WMo3Te8 [Imm2], +0.75% uniaxial strain along [001] | LDA | hole mass (harmonic mean over directions): 1.327 m_e
Sr2HfZrO6 [C2/m] | optB88-vdW (remark: doubtful) | hole mass (harmonic mean over directions): 2.232 m_e